Simulation summary

We ran SevenNet-0+D3(BJ) (machine-learned potential) on Mg2Hg3Zn2Te7 in R3m and found that its energy of formation is -0.4 eV/atom.
When YSc2Hf3N6 in C2/m (+2% biaxial strain in the (010) plane) is calculated with BEEF-vdW, the density of states within about 0.4 eV of the Fermi level is 0.255 states/eV per atom.
We ran PET-OMAD-S (machine-learned potential) on AlIn6N5Sb2 in R3m and found that its energy of formation is 0.0 eV/atom.
We ran optB88-vdW on LaScAl2O6 in P-3m1 (+1.5% uniaxial strain along [11-20]) and found that its energy relative to the unstrained cell is 0.986 meV/atom and its uniaxial stress, positive in tension is 1.700 GPa.